Simulation summary

Calculations on Ga-site Ca in luzonite AlAs4Ga3 (chemically ordered alloy) with HSE06 hybrid DFT (remark: not checked against measurements) yield a zero phonon line (electron capture at charge 0) of 1.50 eV.
Calculations on the vapor-phase conversion of ZrF4 and SiH(CH3)3 into ZrHF3 and SiF(CH3)3 by exchange of ligands with transition-state theory with Eckart tunneling on CCSD(T)//ωB97X-D3(BJ) (remark: not checked against measurements; its basis overbinds saddles with such heavy atoms, so the barrier is probably too low) yield a log10 of the rate constant in cm³ molecule⁻¹ s⁻¹ (100 °C, high-pressure limit) of -25.7, a log10 of the rate constant in cm³ molecule⁻¹ s⁻¹ (200 °C, high-pressure limit) of -23.3, a log10 of the rate constant in cm³ molecule⁻¹ s⁻¹ (300 °C, high-pressure limit) of -21.8 and a log10 of the rate constant in cm³ molecule⁻¹ s⁻¹ (400 °C, high-pressure limit) of -20.6.
Calculations on a bilayer of α-In2Se3-type Al2Se3 (fourfold side down) in AbBcA CbBaC stacking (bottom-up stacking notation, uppercase anions) with HSE06-D3(BJ) on r2SCAN+rVV10 geometries (remark: not checked against measurements; sensitive to the layer spacing, which this method didn't relax) yield an energy relative to AbBcA BaAcB stacking of 2.38 meV per unit cell.
With HSE06 hybrid DFT, we obtain for a defect pair of Ga-site Fe and a N self-interstitial in wurtzite gallium nitride (charge -1, spin 3/2, about Cs symmetry, nucleus: Ga with 4 N at 1.86 to 1.94 Å, 3.35 Å from the atom with the most spin, mean of 2 alike) a quadrupole coupling eQVzz/h of ⁶⁹Ga of -14.8 MHz, a field-gradient asymmetry η of 0.44, a net spin on the atom (in its Voronoi cell) of 0.001 electrons, a net s spin on the atom (in its PAW sphere) of 0.003 electrons, a net p spin on the atom (in its PAW sphere) of 0.003 electrons and a net d spin on the atom (in its PAW sphere) of -0.002 electrons.
Calculations on the gas-phase dissociative electron attachment e⁻ + Nb(O)HEt2 → Nb(O)Et2 + H⁻ with ωB97M-V//ωB97X-D3(BJ) (remark: not checked against measurements) yield a thermochemical threshold energy at 0 K of 2.25 eV.
With r2SCAN meta-GGA, we obtain for an O atom (bonded to 2 In and 2 Zn; 3.01 Å from the defect) at an O vacancy (charge +2; the missing O was bonded to 2 In and 2 Zn; nearest metals Zn at 2.2 Å, In at 2.5 Å, In at 2.6 Å, Zn at 2.7 Å and Zn at 3.1 Å) in a-InZnO (In:Zn = 1:2) (remark: not checked against measurements; a learned potential made the glass; without the cell's charged background, about 0.2 eV higher per unit of positive charge; with the core hole its sign may differ) an initial-state O 1s binding-energy shift (relative to its element's mean in the defect-free film) of 0.32 eV and an initial-state O 1s binding-energy shift (relative to the same atom without the defect) of 0.20 eV.
Calculations on the aqueous cleavage of the Si-Br bond of Si(SiH3)3-Br (a cluster model of silicon after a halogen's etch) by water (4 further explicit waters, in pure water, associative path) with ωB97M-V/C-PCM//B3LYP-D4 (remark: this method missed its lab check; in ωB97M-V/SMD it lies below a neighboring minimum, so is no barrier from that side) yield a Gibbs energy of the second transition state relative to the separated reactants (Si-Br breaks and H transfer, 25 °C) of 11.5 kJ/mol.
With r2SCAN with a full core hole, we obtain for an O atom (of a hydroxyl; neighbours Zn at 2.06 Å (which has 4 O), In at 2.08 Å (5 O), Zn at 2.14 Å (5 O); H at 1.037 Å; 1.04 Å from the defect) at interstitial H (charge +1; as a hydroxyl; nearest metals In at 2.4 Å, Zn at 2.4 Å, Zn at 2.5 Å, Zn at 2.6 Å and Zn at 2.7 Å) in a-InGaZnO (In:Ga:Zn = 2:1:3) (remark: such values missed their lab check; a learned potential made the glass) a shift of the onset of the O K-edge absorption (relative to the same atom without the defect) of 1.11 eV and a shift of the centroid of the O K-edge absorption (relative to the same atom without the defect) of 1.23 eV.